{"compound": "CdAlAsSe", "space_group": "R3m", "system": "-3% biaxial strain in the (0001) plane", "method": "SCAN", "strain energy [meV/atom]": 17.07, "mean biaxial stress (tension positive) [GPa]": -3.717}
{"compound": "K2CaCdSb2", "space_group": "P-4m2", "system": "+2.4% uniaxial strain along [100], other dimensions held", "method": "DFT-PBEsol", "strain energy [meV/atom]": 2.789, "σ (uniaxial, tension positive) [GPa]": 1.086}
{"compound": "Ag2ZrCl6", "space_group": "#148", "system": "+2% biaxial (0001) strain at constant perpendicular cell length", "method": "DFT (LDA)", "strain energy [meV/atom]": 3.099, "mean biaxial stress (tension positive) [GPa]": 1.009}
{"compound": "Cd4SSe2Te", "space_group": "#160", "system": "(10-10) plane strained biaxially by -2%", "method": "BEEF-vdW", "strain energy [meV/atom]": 5.206, "mean biaxial stress (tension positive) [GPa]": -1.214}
{"compound": "Al2BAs3", "space_group": "#156", "system": "(0001) plane strained biaxially by +1%", "method": "DFT-PBEsol", "strain energy [meV/atom]": 1.993, "mean biaxial stress (tension positive) [GPa]": 1.623}
{"compound": "CdZnS2", "space_group": "#160", "system": "uniaxially strained by -1.6% along [0001]", "method": "MACE-MPA-0 (machine-learned potential)", "strain energy [meV/atom]": 1.671, "σ (uniaxial, tension positive) [GPa]": -1.435}
{"compound": "zinc-blende HgSe", "space_group": "#216", "system": "(111) plane strained biaxially by -1%", "method": "Stillinger-Weber (force field)", "strain energy [meV/atom]": 1.532, "mean biaxial stress (tension positive) [GPa]": -0.879}
{"compound": "CdZn3S3Se", "space_group": "#160", "system": "strained +1.5% in shear between [0001] and [11-20]", "method": "DFT (r2SCAN)", "strain energy [meV/atom]": 0.346, "τ [GPa]": 0.340}
{"compound": "wurtzite InAs", "system": "(0001) plane strained biaxially by -4.5%", "method": "PET-OMAD-S (machine-learned potential)", "strain energy [meV/atom]": 42.79, "mean biaxial stress (tension positive) [GPa]": -5.691}
{"compound": "TiIr7", "space_group": "#225", "system": "(001) plane strained biaxially by +1%", "method": "GFN1-xTB (tight binding)", "strain energy [meV/atom]": 3.311, "mean biaxial stress (tension positive) [GPa]": 3.414}
{"compound": "Cu2Ga2SeTe3", "space_group": "#5", "system": "-3.6% biaxial (001) strain at constant perpendicular cell length", "method": "DFT-PBEsol", "strain energy [meV/atom]": 30.48, "mean biaxial stress (tension positive) [GPa]": -5.791}
{"compound": "Ag4Zn2Si2Se3S5", "space_group": "#1", "system": "+4.5% strain along [100], no Poisson relaxation", "method": "PET-OMAD-S (machine-learned potential)", "strain energy [meV/atom]": 14.70, "σ (uniaxial, tension positive) [GPa]": 4.729}
{"compound": "Ba3SrO4", "space_group": "#221", "system": "strained +3% in shear between [110] and [001]", "method": "CHGNet 0.3.0 (machine-learned potential)", "strain energy [meV/atom]": 1.592, "τ [GPa]": 0.791}
{"compound": "wurtzite GaP", "space_group": "#186", "system": "(11-20) plane strained biaxially by +1.5%", "method": "DFT-PBEsol", "strain energy [meV/atom]": 4.669, "mean biaxial stress (tension positive) [GPa]": 2.703}
{"compound": "In3Ga2As4Sb", "space_group": "R3m", "system": "+1% biaxial strain in the (0001) plane", "method": "DFT (r2SCAN)", "strain energy [meV/atom]": 2.028, "mean biaxial stress (tension positive) [GPa]": 1.162}
{"compound": "Ge7Si3", "space_group": "R3m", "system": "+1.6% biaxial strain in the (11-20) plane", "method": "DFT (r2SCAN)", "strain energy [meV/atom]": 6.384, "mean biaxial stress (tension positive) [GPa]": 2.847}
{"compound": "CsYIn2I4Br2", "space_group": "#1", "system": "uniaxially strained by +1% along [001]", "method": "DFT (r2SCAN)", "remark": "doubtful: the differences between the cells may be largely numerical noise or rounding", "strain energy [meV/atom]": 0.000}
{"compound": "MgCu2SiS4", "space_group": "Pmn21", "system": "+0.5% biaxial strain in the (001) plane", "method": "DFT-PBEsol", "strain energy [meV/atom]": 0.411, "mean biaxial stress (tension positive) [GPa]": 0.718}
{"compound": "Sn2GeSi", "space_group": "R3m", "system": "-1.5% biaxial strain in the (0001) plane", "method": "DFT (r2SCAN)", "strain energy [meV/atom]": 5.925, "mean biaxial stress (tension positive) [GPa]": -2.243}
{"compound": "Ag3PO4", "space_group": "#164", "system": "uniaxially strained by +0.5% along [11-20]", "method": "PET-OMAD-S (machine-learned potential)", "strain energy [meV/atom]": 0.070, "σ (uniaxial, tension positive) [GPa]": 0.329}
{"compound": "As2SSe2", "space_group": "#166", "system": "+3% biaxial (0001) strain at constant perpendicular cell length", "method": "rVV10", "strain energy [meV/atom]": 16.78, "mean biaxial stress (tension positive) [GPa]": 3.665}
{"compound": "Y2O2Te", "space_group": "I4/mmm", "system": "+0.8% uniaxial strain along [100]", "method": "DFT (LDA)", "strain energy [meV/atom]": 0.615, "σ (uniaxial, tension positive) [GPa]": 1.462}
{"compound": "Bi3SbSe2Te4", "space_group": "#160", "system": "uniaxially strained by -1.5% along [1-100]", "method": "r2SCAN+D3(BJ)", "strain energy [meV/atom]": 1.280, "σ (uniaxial, tension positive) [GPa]": -0.840}
{"compound": "CrB-type NbB", "space_group": "#63", "system": "(001) plane strained biaxially by +0.8%", "method": "SevenNet-0 (machine-learned potential)", "strain energy [meV/atom]": 1.484, "mean biaxial stress (tension positive) [GPa]": 2.561}
{"compound": "Sr2SnI6", "space_group": "C2/m", "system": "+1.5% biaxial strain in the (001) plane", "method": "r2SCAN+D3(BJ)", "strain energy [meV/atom]": 1.335, "mean biaxial stress (tension positive) [GPa]": 0.316}
{"compound": "NaLiCdO2", "space_group": "#156", "system": "(11-20) plane strained biaxially by -1.5%", "method": "DFT (r2SCAN)", "strain energy [meV/atom]": 2.288, "mean biaxial stress (tension positive) [GPa]": -2.012}
{"compound": "BaSr5SSe3Te2", "space_group": "#8", "system": "uniaxially strained by -1.6% along [100]", "method": "DFT (r2SCAN)", "strain energy [meV/atom]": 2.207, "σ (uniaxial, tension positive) [GPa]": -1.344}
{"compound": "Fr2CuAgTiS4", "space_group": "C222", "system": "-2% uniaxial strain along [010]", "method": "DFT-PBEsol", "strain energy [meV/atom]": 1.295, "σ (uniaxial, tension positive) [GPa]": -0.822}
{"compound": "Ga3NPSb", "space_group": "#156", "system": "strained +2.25% in shear between [0001] and [11-20]", "method": "PET-OMat-S (machine-learned potential)", "strain energy [meV/atom]": 0.906, "τ [GPa]": 0.646}
{"compound": "BN", "space_group": "#187", "system": "uniaxially strained by +1% along [0001]", "method": "SCAN+rVV10", "strain energy [meV/atom]": -0.257, "σ (uniaxial, tension positive) [GPa]": 0.311}
{"compound": "Zn4SSe3", "space_group": "#121", "system": "+2% strain along [001], no Poisson relaxation", "method": "Stillinger-Weber (force field)", "strain energy [meV/atom]": 2.879, "σ (uniaxial, tension positive) [GPa]": 2.086}
{"compound": "hexagonal La2O3", "system": "+1.5% strain along [1-100], no Poisson relaxation", "method": "DFT-PBEsol", "strain energy [meV/atom]": 2.341, "σ (uniaxial, tension positive) [GPa]": 3.102}